Computed values

Q: What does r²SCAN+D3(BJ) give for RbKSiF₂Cl₄ in Cm (remark: doubtful: it includes the strain energy of another functional's geometry)?
A: The Rb₂SiF₂Cl₄–K₂SiF₂Cl₄ mixing energy (C2/m endmembers as reference) is 3.511 meV/atom.